Calculated properties

Q: What does TASK give for an isolated sheet of Hf3Zr2S5Se5 (space group Cm) (2-layer stack)?
A: The ionization energy is 6.23 eV.

Q: What does r2SCAN+SOC give for a tantalum-on-vanadium substitution (site 3 of 3) in V10Si6C (space group P-31m) (substitution level 1/20)?
A: The density of states within about 0.4 eV of the Fermi level is 0.643 states/eV per atom.